Simulation summary

formula, symmetry, case, functional, remark, result
interstitial O at the Σ3 (112)[1-10] symmetric tilt grain boundary in L12 Al3Sc, -, 1 solute atom per 1.64 nm², r²SCAN, not checked against measurements; the host has moments that may be an artifact; the cut leaves faces that lie above the crystal's plain ones, Rice-Wang change in the work of separation per solute atom (negative if embrittling) (solute left where the cleavage finds it) -0.38 eV; change in the work of separation per area (solute left where the cleavage finds it) -0.04 J/m²; free-surface segregation energy from an interstitial site in bulk Al3Sc (negative if bound) (solute left where the cleavage finds it) -1.59 eV
glassy Ta₃N₅, -, "reaction Ta-N + CH3OH → Ta-OCH3 + H-N of one molecule with one Ta-N bond, one bond selected for low E_TS, r = 1.98 Å, CN(attacked Ta) = 5 N, CN(leaving N) = 3 Ta, θ(Ta–N–Ta) = 95° and 159° relative to the bond", r²SCAN+rVV10, this method missed its lab check on reaction energies; a learned potential made the glass; the search is unsure in glasses with a metal; the attacked bond doesn't fully break, "free energy of reaction (each gas at 1 bar, 25 °C) 1.20 eV; free energy of reaction (each gas at 1 bar, 400 °C) 1.95 eV; free energy of reaction (each gas at 1 bar, 900 °C) 2.91 eV"
Rh(Me-amd)(CO)2 adsorbed on Rh(111) precovered with 11.4 Al per nm², -, "1.57 nm² cell, Me-amd: N,N'-dimethylacetamidinate", RPBE//rev-vdW-DF2, "the same calculation in rev-vdW-DF2 missed its lab check on clean surfaces; the surface itself rearranges; the layer rearranges into a higher form than its reference, and a lower one may exist; an adsorbed state may be short-lived; it may split as it lands; a ligand is bound by another atom than usual; the layer has a lower arrangement that the search missed; the search may have missed a lower arrangement of the layer; it binds differently on the clean surface", change in adsorption energy from the clean surface (positive if weaker) -0.80 eV
amorphous In-Ga-Zn oxide (In:Ga:Zn = 4:1:1), -, "In atom (bonded to 5 O; to 6 O without the defect; 2.17 Å from the defect) at an O vacancy (charge 0; the missing O was bonded to 4 In; nearest metals In at 1.8 Å, In at 2.1 Å, In at 2.2 Å, In at 2.8 Å and In at 3.5 Å)", LAK on r²SCAN geometries, "such values missed their lab check, which had only other elements; a learned potential made the glass; includes a lasting rearrangement of the glass; the sign means little, as η is near 1", quadrupole coupling C_Q of ¹¹⁵In -141 MHz
diamond cubic Si, #227, "Ag_Si–Hᵢ complex, charge 0, spin 1, about C3v symmetry, nucleus: Si with 4 Si at 2.35 to 2.36 Å, 5.8 Å from the atom with the most spin, mean of 6 alike", r²SCAN on HSE06 geometries, not fully relaxed; the isotropic part lacks core polarization, isotropic ²⁹Si hyperfine coupling a -4.98 MHz; axial ²⁹Si hyperfine coupling b (A∥ = a + 2b) -1.09 MHz
rutile SnO₂, #136, "point defect Pt_Sn, charge +1, spin 1/2, about D2h symmetry, nucleus: O with 1 Pt at 1.94 Å and 2 Sn at 2.16 Å, 1.94 Å from the atom with the most spin, mean of 2 alike", HSE, -, net p spin on the atom (in its PAW sphere) 0.172 electrons
gas-phase conversion of RuHF₄ to RuH₂F₃ via protonolysis by H₂ with release of HF, -, -, ωB97X-D3(BJ), "a species has a lower, rearranged form; a species is a high-lying doublet, not what would really form", Ru-H distance (new bond in the first product) 1.53 Å; Ru-H Mayer bond order (new bond in the first product) 0.94; Hirshfeld charge on the Ru in the first product 0.71 e
F-covered bixbyite In₂O₃(111) with 3.4 F atoms per nm², -, "ligand transfer F* + Al(CH3)3 → CH3* + AlF(CH3)2, which hands CH3 to a top In atom (originally bonded to 3 O and 3 F; already with 2 CH3 in place of as many F; already 2.7 Å from its original site), simulation cell with a 1.78 nm² cross-section parallel to the surface", RPBE//r²SCAN+rVV10, not checked against measurements; other bonds change too, "reaction energy (from the separated reactants to the separated products) -0.63 eV; reaction energy (from the separated reactants to the adsorbed products, before desorption) -2.08 eV; desorption energy of the gaseous product 1.45 eV"
"acetic acid adsorbed on Pt(111), with a quarter layer of O in fcc hollows (2×2)", -, 0.94 intact molecules per nm², rev-vdW-DF2, "not checked against measurements; at best metastable, as a reacted form is lower in r2SCAN+rVV10", adsorption energy (negative if bound) -0.71 eV
monoclinic ZrO₂, #14, "C_O–Y_Zr complex, charge +2, spin 1/2, on the O site with 3 Zr at a mean 2.09 Å, about C1 symmetry, nucleus: O with 1 C at 1.40 Å and 3 Zr at 2.24 to 2.57 Å, 1.4 Å from the atom with the most spin", r²SCAN on HSE06 geometries, -, quadrupole coupling eQVzz/h of ¹⁷O -7.52 MHz; net spin on the atom (in its Voronoi cell) 0.084 electrons
zincblende SiC, -, "point defect Zn_Si, 3C polytype, charge 0, spin 1, about C3v symmetry, nucleus: C with 3 Si at 1.85 to 1.87 Å and 1 Zn at 2.09 Å, with the most spin, mean of 3 alike", HSE, -, isotropic ¹³C hyperfine coupling a 21.2 MHz; axial ¹³C hyperfine coupling b (A∥ = a + 2b) 18.4 MHz; net spin on the atom (in its Voronoi cell) 0.400 electrons; net s spin on the atom (in its PAW sphere) 0.013 electrons; net p spin on the atom (in its PAW sphere) 0.220 electrons
β-phase Si₃N₄(0001) at coverages of 6.0 NH₂ nm⁻² and 6.0 NH nm⁻², -, "reaction Si-N-H* + AlMe3 → Si-N-AlMe2* + CH4 (next cycle's ligand exchange; following N-H* + SiCl4 → N-SiCl3* + HCl and then N-SiCl3* + NH3 → N-SiCl2(NH2)* + HCl and then N-SiCl2(NH2)* + NH3 → N-SiCl(NH2)2* + HCl and then N-SiCl(NH2)2* + NH3 → N-Si(NH2)3* + HCl; the grafted Si is bonded to one NH of the surface), calculated in a cell of 1.50 square nanometers", HSE06-D3(BJ)//r²SCAN+rVV10, r2SCAN+rVV10 missed its lab check on barriers, activation barrier (from the adsorbed state) 1.27 eV; transition-state energy (relative to the separated reactants) -0.34 eV; reverse barrier (from the adsorbed products) 1.85 eV
CH₃Cl* on Al-terminated Ni₂Al₃(10-11), -, -, rev-vdW-DF2, -, zero-point energy change on adsorption 0.02 eV; net Bader charge on the adsorbate -0.10 e; work function change on adsorption (one adsorbate per 1.21 nm²) -0.58 eV; highest harmonic wavenumber of the adsorbate 3089 cm-1
beta-Ga₂O₃, -, "Mg_Ga–Mg_Ga complex, charge +1, spin 3/2, on the Ga site with 6 O at a mean 2.00 Å and the Ga site with 6 O at a mean 2.00 Å, about C1 symmetry, nucleus: Ga with 4 O at 1.80 to 1.91 Å, 1.91 Å from the atom with the most spin", r²SCAN on HSE06 geometries, the isotropic part lacks core polarization; in a test radical the isotropic part was over 25% off the all-electron value, isotropic ⁶⁹Ga hyperfine coupling a -27.6 MHz; axial ⁶⁹Ga hyperfine coupling b (A∥ = a + 2b) 0.68 MHz
SrF₂, #225, "CaF2-type, under uniaxial tensile stress along [100]", r²SCAN, past the first instability in r2SCAN, strain energy (at 17.5% tensile strain) 147.0 meV/atom; strain energy (at 20% tensile strain) 190.8 meV/atom; strain energy (at 22.5% tensile strain) 239.9 meV/atom; strain energy (at 25% tensile strain) 294.0 meV/atom; strain energy (at 27.5% tensile strain) 352.9 meV/atom; strain energy (at 30% tensile strain) 416.2 meV/atom
V_O near the interfaces of SiO₂ on polar-terminated GaN, -, "1.1 Å into the amorphous SiO2 from interface 2, the N face, (000-1), of GaN against SiO2, total charge 0, reaction: Si-Si + H2 → Si-H + H-Si", r²SCAN, one path at one site in one model; only H's modes are counted; not checked against measurements, zero-point correction to the forward barrier (with hydrogen) 0.051 eV; zero-point correction to the forward barrier (with deuterium) 0.036 eV; zero-point correction to the reverse barrier (with hydrogen) -0.117 eV; zero-point correction to the reverse barrier (with deuterium) -0.083 eV; zero-point correction to the reaction energy (with hydrogen) 0.168 eV; zero-point correction to the reaction energy (with deuterium) 0.119 eV